Calculated properties

sodium cobalt chloride NaCoCl3 (Cmcm), -0.8% biaxial strain in the (001) plane / PBEsol / largest spin moment on one atom: 2.461 μB
CoGa3O6 (R3) / PBE+U / largest spin moment on one atom: 0.000 μB
Na2CoMnO4 (P2/c) / r²SCAN / largest spin moment on one atom: 2.990 μB
cadmium manganese telluride CdMnTe2 (Cm), +0.75% shear strain between [100] and [010] / PBEsol / largest spin moment on one atom: 4.116 μB / energy relative to the unstrained cell: 0.072 meV/atom / shear stress: 0.098 GPa